Computed values

Task: estimate the r2SCAN result for an In atom (bonded to 5 O at 2.04 to 2.22 Å) in In-Zn-O in the amorphous phase (In:Zn at. ratio 1:1) (sample 6, generated by quenching, no defect introduced) (remark: such values missed their lab check, which had only other elements; a learned potential made the glass).
Answer: quadrupole coupling C_Q of ¹¹⁵In -272 MHz and field-gradient asymmetry η 0.88

Task: estimate the r²SCAN+rVV10 on rescaled r²SCAN geometries result for oxygen hopping between interstitial positions in trigonal Nb₂N (space group P3̄1m, No. 162) (remark: not checked against measurements).
Answer: migration barrier for diffusion within the (001) plane (without zero-point energy) 1.77 eV and migration barrier for diffusion within the (001) plane (with zero-point energy from r2SCAN) 1.75 eV

Q: What does r2SCAN give for Zn₂SnO₄ (P₄₁₂₂) containing 7.7×10²⁰ cm⁻³ substitutional H on O sites (1.56% site fraction) (periodic neutral doping, mixed 3 Zn / 1 Sn neighbour shell, cell fixed at the r2SCAN lattice of the undoped host, site symmetry 1, no SOC) (remark: not checked against measurements)?
A: The Fermi level above the conduction band edge (undoped host with as many electrons in rigid bands) is 0.966 eV and the density of states at the Fermi level (undoped host with as many electrons in rigid bands) is 1.5e+21 per eV per cm³.

Q: What does rev-vdW-DF2 + harmonic transition-state theory give for N migration toward the Si/Ti-terminated (210) face of TiSi from just beneath it (axes b < c < a, 1.0 N atoms/nm², from its most stable site up to 2.15 Å deep to that on the surface) (remark: not checked against measurements; a lower route may have been missed)?
A: The log10 of the rate constant in s⁻¹ (200 °C) is 6.0, the log10 of the rate constant in s⁻¹ (300 °C) is 7.2 and the log10 of the rate constant in s⁻¹ (400 °C) is 8.1.